Computed values

Compound & Space group & System & Functional & Remark & Isotropic ⁶⁹Ga hyperfine coupling a [MHz] & Axial ⁶⁹Ga hyperfine coupling b (A∥ = a + 2b) [MHz] \\
\hline
wurtzite gallium(III) nitride & P6₃mc & W interstitial, charge +1, spin 1/2, about Cs symmetry, nucleus: Ga with 4 N at 1.89 to 1.98 Å and 1 W at 2.71 Å, 2.71 Å from the atom with the most spin & HSE06 & the isotropic part lacks core polarization & -18.0 & 2.36 \\